First-principles data

gamma-Y2Si2O7, B atom occupying a Si lattice site (B_Si), 1 of 8 replaced by r2SCAN+D3(BJ) → net spin moment of the cell 1 μB, largest spin moment on one atom 0.464 μB
Hf2TiGeO8 [Pmmm], neutral Hf vacancy (V_Hf) (site 1 of 2), supercell of 36 atoms by DFT-LDA (remark: doubtful: the moment doesn't fit the electron count, so bands are partly filled on this k-mesh) → net spin moment of the cell 3.689 μB, largest spin moment on one atom 0.381 μB
intermetallic RuRhCo [P3m1], neutral Rh on the Ru site (Rh_Ru), supercell of 27 atoms by GGA-PBEsol (remark: doubtful) → net spin moment of the cell 14.2 μB
MgGeO3 ilmenite, P atom occupying an O lattice site (P_O), 1 of 24 replaced by TASK → net spin moment of the cell 1 μB, largest spin moment on one atom 0.414 μB
CaSnO3 [R-3], Gd substituting for Ca, 25% Gd by r2SCAN+SOC (remark: doubtful) → net spin moment of the cell 6.978 μB, largest spin moment on one atom 6.720 μB, largest orbital moment on one atom, in size 0.016 μB
indium gallium aluminum nitride (In3GaAl4N8) [P3m1], neutral interstitial Li atom (Li_i), supercell of 48 atoms by GGA-PBEsol (remark: doubtful) → net spin moment of the cell 0.113 μB, largest spin moment on one atom 0.007 μB
Ba3As2O8 [R-3m], P atom occupying an O lattice site (P_O) (2-fold site), 1 of 16 replaced by DFT-LDA → net spin moment of the cell 1 μB
Lu2Si2O7 [C2/m], Bi substituting for Si, 1 in 8 by DFT-LDA → net spin moment of the cell 1 μB, largest spin moment on one atom 0.276 μB
RbAmCO5 [P63/mmc], neutral C vacancy, 48-atom cell by PBEsol+SOC → net spin moment of the cell 18.49 μB, largest spin moment on one atom 3.831 μB, largest orbital moment on one atom, in size 1.625 μB
FeSi2 [P4/mmm], Zr substituting for Fe, 1 in 8 by AM05 (remark: doubtful: the smearing may have much effect on the result) → net spin moment of the cell 0.000 μB, largest spin moment on one atom 0.001 μB
α-BiFeO3, Hf atom occupying a Bi lattice site (Hf_Bi), 1 of 6 replaced by rMS-RPBEl (remark: doubtful) → net spin moment of the cell 0.107 μB, largest spin moment on one atom 3.906 μB
intermetallic YMnCo4 [F-43m], neutral Y vacancy (V_Y), supercell of 24 atoms by r²SCAN (remark: doubtful) → net spin moment of the cell 41.73 μB